Simulation summary

harmonic transition-state theory on r2SCAN+rVV10//rev-vdW-DF2 gives CH$_{3}$CH$_{2}$I* dissociation to C$_{2}$H$_{5}$* and I* on Rh(111) with 1.9 preadsorbed methylcyclopentadienyl groups per nm² (cell cross-section 1.57 nm^2) (remark: the same calculation in rev-vdW-DF2 missed its lab check on clean surfaces' barriers; any barrier to entering the layer is left out; the slab's lower magnetic state isn't used) a log10 of the reaction probability per collision from the gas (300 °C, if the layer doesn't block it) of 0.0.